[r2SCAN meta-GGA] La3Mg2Co2 [C2/m]: magnetization M = 0.00 Bohr magnetons per atom
[r2SCAN+rVV10] calcium europium iodide (CaEu2I6) [P-31m, no. 162]: magnetization M = 1.56 Bohr magnetons per atom
[r2SCAN+U] lanthanum titanium oxide (La3Ti2O7) [Fmmm, no. 69]: magnetization M = 0.00 Bohr magnetons per atom
[r2SCAN meta-GGA] Ti6CoIr5 [Cmmm]: magnetization M = 0.00 Bohr magnetons per atom
[r2SCAN+U] rubidium copper palladium fluoride (RbCuPdF5) [Pnma, no. 62]: magnetization M = 0.00 Bohr magnetons per atom
[r2SCAN meta-GGA] titanium vanadium antimonide (Ti5VSb2) [P-4m2, no. 115]: magnetization M = 0.00 Bohr magnetons per atom
[r2SCAN+U] strontium lanthanum manganese oxide (Sr3LaMn2O8) [Amm2, no. 38]: magnetization M = 0.50 Bohr magnetons per atom
[r2SCAN meta-GGA] Mn-Au-Ga compound MnAuGa [P-6m2, no. 187]: magnetization M = 0.00 Bohr magnetons per atom
[r2SCAN meta-GGA] Cr5Te6Se2 [C2/m, no. 12]: magnetization M = 1.12 Bohr magnetons per atom
[r2SCAN meta-GGA] zirconium vanadium germanide (Zr2VGe2) [P4/mbm, no. 127]: magnetization M = 0.00 Bohr magnetons per atom
[r2SCAN meta-GGA] FeNi4Al5 [P4/mmm]: magnetization M = 0.00 Bohr magnetons per atom
[r2SCAN meta-GGA] Zr-Ga-Al compound Zr5Ga2Al [I4/mcm, no. 140]: magnetization M = 0.48 Bohr magnetons per atom
[r2SCAN meta-GGA] AcON [C2/m, no. 12]: magnetization M = 0.00 Bohr magnetons per atom
[r2SCAN meta-GGA] Zr4Co2AsP [Pm, no. 6]: magnetization M = 0.00 Bohr magnetons per atom
[r2SCAN meta-GGA] CuV4O11 [Cm]: magnetization M = 0.06 Bohr magnetons per atom
[r2SCAN meta-GGA] K2CrTe3O12 [C2/m, no. 12]: magnetization M = 0.00 Bohr magnetons per atom
[r2SCAN meta-GGA] Y2PdGeSi [C2/m, no. 12]: magnetization M = 0.11 Bohr magnetons per atom
[r2SCAN meta-GGA] NbV2Mo [P4/mmm]: magnetization M = 0.00 Bohr magnetons per atom
[r2SCAN meta-GGA] Y-Zn-Ga compound Y3ZnGa3 [C2/m, no. 12]: magnetization M = 0.09 Bohr magnetons per atom
[r2SCAN meta-GGA] EuSn(AsO4)2 [C2/m, no. 12]: magnetization M = 0.00 Bohr magnetons per atom
[r2SCAN meta-GGA] NiRhAu2 [P4mm]: magnetization M = 0.46 Bohr magnetons per atom
[r2SCAN meta-GGA] Y3CoPt [P21/c]: magnetization M = 0.00 Bohr magnetons per atom
[r2SCAN+U] lithium iron titanium oxide (Li5Fe5Ti2O12) [C2, no. 5]: magnetization M = 0.00 Bohr magnetons per atom
[r2SCAN+rVV10] Tl2AgBrCl3 [Amm2]: magnetization M = 0.00 Bohr magnetons per atom